a parallel bilayer of MgCl2 on GaS in AbbA CaB stacking (sites lettered from the bottom, anions in capitals, strained to a common lattice) was studied in HSE06-D3(BJ) on r2SCAN+rVV10 geometries (remark: not checked against measurements; sensitive to the layer spacing, which this method didn't relax), where its total-energy difference E_tot − E_tot(AbbA BcA) equals -0.91 meV per unit cell.

Substitutional P solute on the Pt site at a coherent (111) twin boundary in Pt in Fm-3m was studied in r²SCAN (remark: this method missed its lab check; a lower structure may be missing), where its change in fault energy per 1% of sites, estimated for a dilute random solid solution equals -14.8 mJ/m².

Within r2SCAN with HSE06 band edges, Be_{Mg} in MgAl2O4 spinel in Fd-3m (in the growth that favours it most, with chemical potentials relative to the elements of -0.36 eV for Be and -0.42 eV for Mg) (remark: not checked against measurements) is found to have a defect formation energy of the +2 charge state for E_F at the valence band edge of 0.14 eV, a defect formation energy of the 0 charge state for E_F at the valence band edge of 0.67 eV and a ΔH_f (E_F = E_VBM + E_g/2) of 0.67 eV.

A P_{In}-P_{In} pair in InP (in its lowest form at each charge) was studied in DD-r2SCAN, where its lowest principal elastic dipole moment at charge -2 and E_F = E_v (positive sign: defect expands the lattice) equals -10.9 eV, its elastic dipole tensor, middle principal component, q = -2, E_F at VBM, positive if the defect expands the lattice equals -6.7 eV and its elastic dipole tensor, max. principal value (q = -2, E_F at VBM, > 0 for expansion) equals 2.9 eV.

CH3CH(CH2)CH3* dissociation to CH3C(CH2)CH3* + H* over N-precovered (8.2 nm⁻²), Al-terminated θ-CuAl2(001) (1.46 nm² cell) was studied in rev-vdW-DF2 (remark: not checked against measurements; the surface itself rearranges; the layer rearranges into a higher form than its reference, and a lower one may exist; the layer rearranges into a lower form than its reference; the layer has a lower arrangement that the search missed; the search may have missed a lower arrangement of the layer; may include a further rebuilding of the surface), where its energy change of the surface reaction, each species adsorbed on its own equals -0.13 eV.

an MFM capacitor at 0 V (ferroelectric: Pca21 Hf0.5Zr0.5O2 (111), both electrodes: Pt (111)) (6 cation planes thick, ordered alloy, fcc Pt strained to fit the film, abrupt single-domain model, polarization counted from cubic fluorite, with 1 O removed for each outermost cation at its top interface, polarized toward the top interface) was studied in r2SCAN+rVV10 (remark: not checked against measurements; an electrode reconstructed; the film became polar in the plane at an interface), where its out-of-plane electric field in the film (negative when opposite to the polarization) equals -6.6 MV/cm.

Hydrogen trapped by the nitrogen vacancy in Nb4N3 in I4/mmm (the lowest of the inequivalent N sites, H next to 6 Nb) was studied in r²SCAN, where its QTAIM atomic charge q(H) equals -0.71 e and its hydrogen atomic volume V from Bader partitioning equals 4.5 Å³.

Co_{Al} in alpha-Al2O3 in R-3c (charge -1, spin 3/2, about C3 symmetry, nucleus: Co with 6 O at 1.97 to 2.14 Å, part of the defect and with the most spin) was studied in HSE (remark: transition-metal guests' couplings missed their lab check; the orbital term is left out, and may be large), where its A_iso(⁵⁹Co) equals -161 MHz and its ⁵⁹Co dipolar hyperfine term A_dip (A_∥ = A_iso + 2A_dip) equals 24.1 MHz.